| compound | theory | remark | adatom-surface atom exchange rate per path at 25 °C [s⁻¹] | adatom-surface atom exchange rate per path at 100 °C [s⁻¹] | adatom-surface atom exchange rate per path at 250 °C [s⁻¹] | adatom-surface atom exchange rate per path at 400 °C [s⁻¹] |
|---|---|---|---|---|---|---|
| single copper adatom on copper (100) with iridium on a quarter of the top-layer lattice sites | transition-state theory on r²SCAN+rVV10 | not checked against measurements; the adatom is partly embedded, or the surface buckles under it; probably depends on the cell's size; the added element's arrangement is assumed; the prefactor is assumed, and may be tenfold off | 0.24 | 110 | 120000 | 5.5e+06 |